Formula; Space group; Functional; Result
LaCr3O6; C2/m; r²SCAN+U; ΔEf -2.74 eV/atom
Ca4Fe3TaO12; P-1; r²SCAN+U; mean atomic volume 11.2 Å³/atom